* ZrIr4Zn2Ge [P4/mmm]: r2SCAN elastic stiffness C11 339 GPa, elastic stiffness C12 164 GPa, elastic stiffness C13 200 GPa, elastic stiffness C33 290 GPa, elastic stiffness C44 91.9 GPa, elastic stiffness C66 137 GPa
* Ba5Pd2Ga [I4/mcm]: r2SCAN elastic stiffness C11 33.6 GPa, elastic stiffness C12 21.7 GPa, elastic stiffness C13 15.9 GPa, elastic stiffness C33 34.9 GPa, elastic stiffness C44 11.4 GPa, elastic stiffness C66 9.1 GPa
* ZrPt6Zn5 [Cmmm]: r2SCAN mean Bader basin volume V_Bader of Zr 11.6 Å^3, mean Bader basin volume V_Bader of Pt 19.0 Å^3, mean Bader basin volume V_Bader of Zn 10.6 Å^3
* PbCuO2Cl [Cmcm]: r2SCAN with spin–orbit coupling valence-band spin-splitting energy 0.00 meV, α (VB spin splitting) 0.00 eV Å, spin splitting ΔCB 0.00 meV, conduction-band spin-splitting coefficient α 0.00 eV Å
* La2Rh4PdAs3 [P-4m2]: r2SCAN mean imaginary dielectric constant ε₂ due to interband transitions at wavelengths of 800 to 2500 nm 32
* Sr4NiGa3 [Pmm2]: r2SCAN reflectivity for light of wavelength 450 nm 45 %, reflectivity for light of wavelength 550 nm 46 %, reflectivity for light of wavelength 633 nm 52 %, reflectivity for light of wavelength 650 nm 53 %
* Zn2InTeO6 [C2/c]: r2SCAN computed smallest direct band-gap energy Eg,dir 0.49 eV, bandgap calculated with spin–orbit coupling (SOC) 0.23 eV
* Fr4TlSbCl12 [P4/mmm]: r2SCAN+rVV10 nearest-neighbour Sb–Cl distance 2.39 Å, nearest-neighbour Tl–Cl distance 2.60 Å, nearest-neighbour Fr–Cl distance 3.56 Å